At the CAM-B3LYP level, Mo3Se4 [R-3] shows a calculated HOMO-LUMO gap of 2.373 eV.

At the r2SCAN meta-GGA level, Sc4La2Ge3O2 [I4/mmm, #139] shows a formation enthalpy of -1.83 eV per atom.

At the rev-vdW-DF2 level, a neutral Hf-on-Y antisite (site 1 of 2) in CaY2HfP4 [P2/m] (32-atom cell) shows a DOS near E_F (about ±0.4 eV) of 0.163 states/eV per atom.

At the MACE-MPA-0 (machine-learned potential) level, CoScC2 (100) [P4/nmm, #129] (11.6 Å film) shows a γ_surf of 2.03 J m⁻².

According to DFT (PBEsol), Si substituting for As in Ba2CdAsBi [Cmc21, #36] (1 in 6) has an energy of substitution of 1.98 eV.

At the r2SCAN meta-GGA level, NiCu3Te3Se [R3m, #160] shows a shear sound speed (polycrystalline) of 1.358 km/s and a Debye temperature from elastic constants of 159.4 K.

At the DFT (PBEsol) level, Cu3Ni (11-20) [R-3m, #166] (3.7 Å film) shows a γ_surf of 2.15 J m⁻².

According to DFT (PBEsol), Al3PdCe (100) [I4mm, #107] (6.4 Å film) has a DOS near E_F (about ±0.2 eV) of 2.461 states/eV per atom.

At the HSE06 hybrid DFT level, In5NP4 [I-4, #82] shows a calculated maximum gap around the Fermi energy of 0.931 eV and a calculated HOMO-LUMO gap of 0.931 eV.

At the r2SCAN meta-GGA level, a neutral Pd vacancy defect (site 3 of 5) in CuPd14Mn [P4/mmm, #123] (32-atom cell) shows a DOS near E_F (about ±0.4 eV) of 1.148 states/eV per atom, a spin polarization near E_F of -19.91 %, a M_tot per cell of 17 μB and a max. atomic spin moment m_s of 4.273 μB.

According to optB86b-vdW, ordered MgSe0.5Te0.5 (110) [I-42d, #122] (4.4 Å film) has a valence band maximum below the vacuum level of 6.21 eV.

According to HSE06 hybrid DFT, Pb2RuKO6 (010) [P21/c, #14] (6.3 Å film) (remark: doubtful: it includes the strain energy of another functional's geometry) has a γ_surf of 0.29 J m⁻².

At the r2SCAN meta-GGA level, In substituting for Sn in Rh3Sn [Pm-3m] (1 in 8) shows an energy of substitution of 0.31 eV.

According to HSE06 hybrid DFT, a neutral Se vacancy (site 3 of 3) in La6PtSe5 [C2/m] (36-atom cell) has a DOS near E_F (about ±0.4 eV) of 0.520 states/eV per atom.

According to rVV10, Al2ZnSiAs4 [I-42m, #121] has an orientationally averaged effective hole mass (harmonic average) of 0.176 m_0, an arithmetic mean of the Voigt and Reuss shear moduli of 40.07 GPa, a modulus of elasticity (Hill average) of 99.73 GPa, a C11 of 101.9 GPa, a C12 of 45.70 GPa and a C13 of 47.22 GPa.

According to HISS, As substituting for Au in delta-SnAu [P63/mmc, #194] (1 in 16) has a DOS near E_F (about ±0.4 eV) of 0.311 states/eV per atom.

According to r2SCAN meta-GGA, AlZn2Y3Mg3 (10-10) [P-62m, #189] (19.7 Å film) has an average distance from each atom to its closest neighbor of 2.907 Å, a height difference between the highest and lowest nuclei in the film of 18.47 Å and a min. internuclear distance of 2.801 Å.

According to HSE06 hybrid DFT, a (100) film of Pd5Au7 (about 13 Å thick ({10-12} on the underlying hexagonal axes), with Ni for the outermost Au) has a work function Φ of 4.87 eV.

According to r2SCAN meta-GGA, Rb2Te5 [C2/m] has a volume of 40.4 Å3/atom.

At the HISS+SOC level, the (11-20) surface of Ca4N2BrI [R-3m] (3.7 Å film) shows a calculated band gap of 2.27 eV.

According to r2SCAN meta-GGA, Cd substituting for Ga in L21 GaCo2Nb (1 in 8) has a DOS near E_F (about ±0.4 eV) of 0.334 states/eV per atom, a spin polarization near E_F of 57.71 %, a M_tot per cell of 15 μB and a max. atomic spin moment m_s of 1.131 μB.

According to r2SCAN meta-GGA, Bi substituting for Ta in TiTaSn4 [I4/mcm] (1 in 4) has a cell parameter a of 6.990 Å, a lattice constant c of 11.48 Å, a ⟨d_NN⟩ (dopant site, 10-fold coordination) of 3.145 Å and a change in average atomic volume of 3.644 %.

At the WC level, Al3PAs2 (010) [Imm2, #44] (17.9 Å film) shows a γ_surf of 0.86 J m⁻².

According to SevenNet-0 (machine-learned potential), WZrGe (100) [Pnma, #62] (14.0 Å film) has a γ_surf of 2.47 J m⁻².

According to HSE06 hybrid DFT, Ge substituting for Mg (6-fold site) in Nb6Mg3O11 [P-3m1, #164] (1 in 6) has an energy of substitution of 5.21 eV.

At the r²SCAN+rVV10 level, Cu4Ni4Pd [I4/mmm, #139] shows a net spin moment of 0.23 μB per atom.

According to HSE06 hybrid DFT, a neutral P-on-Ni antisite in MgNi4P2 [P42/mnm] (28-atom cell, from the pure elements) (remark: doubtful: it includes the strain energy of another functional's geometry) has an energy of formation of 1.04 eV.

At the DFT-LDA level, Lu4AgLi3Te8 [P-3m1, #164] (remark: doubtful: it includes the strain energy of another functional's geometry) shows a formation enthalpy of -1.12 eV per atom.

According to r2SCAN meta-GGA, Ta2Hf2C3N [Pmmm, #47] has a DOS near E_F (about ±0.4 eV) of 0.216 states/eV per atom.

According to PET-OMAD-S (machine-learned potential), Zn8Au3AgZr4 [Imm2, #44] has a formation enthalpy of -0.38 eV per atom.

According to SOGGA11, neutral Zn on the Ge site (5-fold site) in Ga4ZnSr2Ge3 [P-4m2, #115] (30-atom cell) has a DOS near E_F (about ±0.4 eV) of 0.306 states/eV per atom.

According to SevenNet-l3i5 (machine-learned potential), ScCoFeGe2 [I-4m2] has a volume of 14.9 Å3/atom.